Crystal  Symmetry  System  Theory  Remark  Result  experiment
rock-salt GeSe  No. 225  -  MACE-MPA-0 (machine-learned potential)  -  Hill-averaged shear modulus G_H 33.24 GPa; E_VRH 84.67 GPa; elastic constant C11 159.3 GPa; elastic constant C12 13.81 GPa; elastic constant C44 18.46 GPa; Poisson's ratio (Voigt–Reuss–Hill average) 0.274  -
Ge2NbSi2Ti  No. 5  -  PBEsol  -  E_form -0.55 eV atom⁻¹  -
Ba3Sb  No. 225  -  MACE-MPA-0 (machine-learned potential)  -  E_form -0.29 eV atom⁻¹  -
2H-CSi  -  input structure: wurtzite (B4)  GFN1-xTB (tight binding)  -  E − E(R3m) -631.7 meV per atom  -
lanthanum iron boride LaFe12B6  No. 166  -  PBE  -  max. atomic spin moment m_s 2.090 μB  ordered moment = 0.43 μB (SrNi12B6 type, for Fe, 1.5 K, amplitude-modulated structure, both Fe sites)
intermetallic LuYOsCu  No. 216  fixed LuYOsAg cell  PBEsol+SOC  -  mean density of states in a window of roughly ±0.2 eV centred on E_F 0.580 states/eV per atom; mean Fermi velocity ⟨v_F⟩ 5.090 10⁵ m/s  -
CrMoO6  -  sheet, -1% biaxial strain in its plane  LDA  doubtful  electron affinity 7.62 eV  -
As3Ga2In2Sb  No. 6  -  PBEsol+D3(BJ)  -  mean atomic volume 25.9 A^3/atom  -